{"compound": "O vacancy near the interface of the (001) face of monoclinic ZrO2 on amorphous SiO2", "system": "0.5 Å from interface 2 on the monoclinic ZrO2 side, 1 Si + 2 Zr neighbours", "method": "DFT-r2SCAN", "remark": "one site in one model; shallow levels aren't counted; a nearby site is lower; a lower state of another sort isn't counted", "stable charge q for E_F at the VBM of monoclinic ZrO2 [e]": 2, "stable charge state for a Fermi level at the conduction band bottom of monoclinic ZrO2 [e]": 0.00}